DFT results

1. InGaZnO₄ (amorphous, quench rate = 3 K/ps), In atom (neighbours O at 2.03, 2.11, 2.17 and 2.23 Å; H at 2.02 Å; nearest metal In at 3.14 Å; 2.02 Å from the defect) at an O vacancy holding one H (charge +1; as H on metal; the missing O was bonded to 3 In; nearest metals In at 2.1 Å, In at 2.1 Å, In at 2.2 Å, Zn at 2.9 Å and Ga at 3.4 Å): LAK ΔSCF on r²SCAN geometries (remark: not checked against measurements; a learned potential made the glass; without the cell's charged background, about 0.2 eV higher per unit of positive charge) In 3d binding energy relative to the average for indium in the defect-free film 0.71 eV